Computed values

Ag2Ba2LaO8Ta (P4/mmm, No. 123) | HSE | computed bandgap energy: 0.0 eV
Rb2LiSbCl6 (Fm-3m) | HSE | computed bandgap energy: 3.7 eV
TbPdSb (P63/mmc) | HSE (remark: 4f levels left out) | computed bandgap energy: 0.0 eV
BaCl6CrCs (P312, No. 149) | r2SCAN+U+rVV10 | computed bandgap energy: 3.1 eV
F6NaPuTl (P-31c, No. 163) | r2SCAN+U | computed bandgap energy: 2.2 eV
ZnTe (P6422) | GW (G₀W₀@r2SCAN) | computed bandgap energy: 1.6 eV [expt.: ZnTe (cubic, F-43m): band gap 2.28 eV (300 K, direct)]
NaLiPbCl4 (Imma) | HSE | computed bandgap energy: 4.5 eV
Ni2RhZn6 (P-3m1, No. 164) | r²SCAN | computed bandgap energy: 0.0 eV